{"compound": "FeSeS", "space_group": "P21/c", "system": "Sb substituting for S, 1 in 8", "method": "DFT (r2SCAN)", "substitutional energy [eV]": 1.91}
{"compound": "monoclinic Sc₄BiAs₂", "space_group": "#11", "system": "Sn_Bi defect, 1 in 4", "method": "SevenNet-0 (machine-learned potential)", "remark": "doubtful: it relaxed to a cell whose proportions differ from the given one's by over 8%", "substitutional energy [eV]": -0.05}
{"compound": "tetragonal TiMnCu₄Ga₂", "space_group": "#123", "system": "Ag_Ti defect, 1 in 4", "method": "r2SCAN+rVV10", "substitutional energy [eV]": 1.55}
{"compound": "rhombohedral YSc₄CuS₈", "space_group": "#160", "system": "As_S defect (next to 1 Cu and 3 Sc), 1 in 16", "method": "WC", "remark": "doubtful: it includes the strain energy of another functional's geometry", "substitutional energy [eV]": 2.88}
{"compound": "Rh3Pt", "space_group": "Pm-3m", "system": "Fe substituting for Rh, 1 in 24", "method": "DFT (r2SCAN)", "substitutional energy [eV]": -0.64}
{"compound": "trigonal IrGe₄", "space_group": "#152", "system": "Cd_Ge defect (site 2 of 3), 1 in 24", "method": "PET-MAD-S 1.6 (machine-learned potential)", "substitutional energy [eV]": 0.55}
{"compound": "NiAs-type SnCu", "system": "Au_Sn defect, 1 in 16", "method": "hybrid DFT (HSE06)", "remark": "doubtful: it includes the strain energy of another functional's geometry", "substitutional energy [eV]": 0.39}
{"compound": "trigonal InGa₃Te₃Se", "space_group": "#156", "system": "S_Se defect, 1 in 4", "method": "BEEF-vdW", "remark": "doubtful: it includes the strain energy of another functional's geometry", "substitutional energy [eV]": -0.10}